MnF3 (R-3, no. 148), transition: Curie
functional: r²SCAN linear response
mean-field Curie temperature by linear response: 579 K
spin-wave stiffness by linear response: 171 meV Å²